Calculated properties

optB88-vdW//rev-vdW-DF2 gives the reaction SiF2(CH3)2* → SiF(CH3)2* + F* on Mo(110) (remark: not checked against measurements) a reaction energy (each species adsorbed separately) of -0.46 eV.

rev-vdW-DF2 predicts that the reaction Ru(dmpd)* + H* → Ru* + Hdmpd* on Ru(0001) (Hdmpd: 2,4-dimethyl-1,3-pentadiene, dmpd: 2,4-dimethylpentadienyl) (remark: this method puts whole depositions too far uphill) has a reaction energy (each species adsorbed separately) of 0.21 eV.